Calculated properties

Crystal & Case & Theory & Remark & Result \\
\hline
amorphous InGaZnO4 & O atom (bonded to 2 In and 2 Ga; 3.05 Å from the defect) at interstitial H (charge -1; as H on metal; nearest metals Ga at 1.6 Å, Zn at 2.9 Å, Ga at 3.2 Å, In at 3.2 Å and Ga at 3.3 Å) & HSE06 on r²SCAN geometries & such values missed their lab check; a learned potential made the glass; usually not the lowest form at this charge & NQCC C_Q for ¹⁷O -1.75 MHz \\
amorphous In$_{2}$O$_{3}$ (a-In$_{2}$O$_{3}$) & O atom (bonded to 3 In; 3.25 Å from the defect) at an O vacancy (charge +2; the missing O was bonded to 3 In; nearest metals In at 2.1 Å, In at 2.1 Å, In at 2.3 Å, In at 3.5 Å and In at 3.6 Å) & HSE06 on r²SCAN geometries & such values missed their lab check; a learned potential made the glass; includes a lasting rearrangement of the glass & NQCC C_Q for ¹⁷O 5.80 MHz \\
amorphous In-Ga-Zn oxide (In:Ga:Zn = 3:1:2) & O atom (bonded to 2 In and 1 Ga; 3.59 Å from the defect) at interstitial H (charge +1; as a hydroxyl; nearest metals In at 2.5 Å, Zn at 2.5 Å, Zn at 2.5 Å, Ga at 2.7 Å and Ga at 3.0 Å) & LAK on r²SCAN geometries & such values missed their lab check; a learned potential made the glass & NQCC C_Q for ¹⁷O 5.47 MHz \\
a-In–Ga–Zn–O with cation ratio In:Ga:Zn = 2:1:1 & O atom (bonded to 2 In and 2 Zn; 3.42 Å from the defect) at interstitial H (charge -1; as a hydroxyl; nearest metals Zn at 2.5 Å, Ga at 2.8 Å, In at 2.8 Å, In at 3.0 Å and In at 3.0 Å) & LAK on r²SCAN geometries & such values missed their lab check; a learned potential made the glass; it may ionize in a larger cell; metals trap two of the electrons, and in HSE06 such forms are almost never as stable as charge +1 & NQCC C_Q for ¹⁷O -1.37 MHz \\
amorphous In-Ga oxide (In:Ga = 1:2) & O atom (bonded to 2 In and 1 Ga; 3.95 Å from the defect) at interstitial H (charge -1; as a hydroxyl; nearest metals Ga at 2.5 Å, In at 2.6 Å, Ga at 2.6 Å, In at 2.8 Å and Ga at 2.9 Å) & LAK on r²SCAN geometries & such values missed their lab check; a learned potential made the glass; metals trap two of the electrons, and in HSE06 such forms are almost never as stable as charge +1; includes a lasting rearrangement of the glass & NQCC C_Q for ¹⁷O 2.27 MHz \\
amorphous In-Zn oxide (In:Zn = 1:3) & O atom (neighbours Zn at 1.97 Å (which has 4 O), Zn at 2.00 Å (4 O), Zn at 2.05 Å (4 O), Zn at 2.16 Å (4 O); 1.97 Å from the defect) at an O vacancy (charge +2; the missing O was bonded to 2 In and 2 Zn; nearest metals Zn at 1.8 Å, Zn at 2.4 Å, In at 2.6 Å, Zn at 2.6 Å and In at 2.7 Å) & HSE06 on r²SCAN geometries & such values missed their lab check; a learned potential made the glass & NQCC C_Q for ¹⁷O -4.06 MHz; quadrupolar asymmetry parameter η$_{Q}$ 0.46 \\
a-Ga-Zn-O (cation ratio Ga:Zn = 1:2) & O atom (bonded to 1 Ga and 2 Zn at 1.80 to 1.93 Å), pristine structure from quench run 2 & r²SCAN with semicore states & such values missed their lab check; a learned potential made the glass & NQCC C_Q for ¹⁷O 4.10 MHz \\